DFT results

crystal  symmetry  functional  remark  theoretical energy difference ΔE (absorption onset minus band gap) [eV]  energy at which direct absorption first reaches 10 per micrometre [eV]  absorption coefficient at 589 nm from direct transitions [per μm]  theoretical maximum power conversion efficiency of a 0.5 μm thick solar cell from direct absorption [%]
Na₃HfV₂Se₆  C2/m, monoclinic  r2SCAN shifted to the HSE06 gap  -  0.05  1.36  0.34  24.2
MgZn₂IrO₆  R3, rhombohedral  r2SCAN shifted to the HSE06 gap  -  0.15  1.86  21  26.2
NdTmS₃  P2₁/m, monoclinic  r2SCAN shifted to the HSE06 gap  4f levels left out  0.88  3.43  0.55  11.8
BaPtIrO₆  P312, trigonal  r2SCAN shifted to the HSE06 gap  -  0.20  1.83  60  24.5